aluminum orthophosphate (space group Cmcm), neutral Al vacancy defect, cell size N_atoms = 48 by LDA (remark: doubtful: the moment doesn't fit the electron count, so bands are partly filled on this k-mesh) -> calculated widest DOS gap near the Fermi level E_F 4.877 eV, calculated energy gap between occupied and unoccupied states 0.000 eV [lab value: undoped AlPO4 (phase not stated): optical gap 8.1 eV]
Hg2SeTe (space group R3m), neutral Te-on-Se antisite defect (site 2 of 2), cell size N_atoms = 32 by r2SCAN0 (remark: doubtful: the k-mesh, or the interpolation on it, may be too coarse) -> calculated widest DOS gap near the Fermi level E_F 0.326 eV, calculated energy gap between occupied and unoccupied states 0.326 eV
VHf2NaF11 (space group C2/m), Br dopant on a F site (site 1 of 5), substituted fraction x = 1/22 by HSE06 (remark: doubtful) -> calculated widest DOS gap near the Fermi level E_F 3.714 eV
Zn3BeS4 (space group P-43m), Al dopant on a Zn site, substituted fraction x = 1/12 by LMBJ -> calculated widest DOS gap near the Fermi level E_F 4.123 eV, calculated energy gap between occupied and unoccupied states 0.000 eV